Simulation summary

Within HISS, a Si dangling bond (backed by three O) with added OH near the interface of SiO2 on Si(110) (d_int = 4.3 Å (in a-SiO2, from interface #2)) (remark: one site in one model; shallow levels aren't counted; a lower structure may be missing) is found to have an equilibrium charge state for any Fermi level position in the Si gap of 0.00 e.

Within r2SCAN, an interstitial O atom near the interface of a Si4O5N2 layer on Si(001) (0.9 Å into the Si from interface 2, bonded to 2 Si at charge 0) (remark: one site in one model; shallow levels aren't counted) is found to have an equilibrium charge state for any Fermi level position in the Si gap of 0.00 e.